{"formula": "4H-SiC", "case": "boron substitutional on carbon adjacent to an arsenic substitutional on silicon, 4H polytype, charge 0, on the C site with 4 Si at 1.89 Å and the Si site with 4 C at 1.89 to 1.90 Å, atom: B with 3 Si at 1.92 to 1.93 Å and 1 As at 1.93 Å, part of the defect", "xc": "HSE06 ΔSCF on r2SCAN geometries", "remark": "such values missed their lab check, which had only other elements", "B 1s BE shift referenced to the boron-on-silicon defect with charge -1 [eV]": -2.74}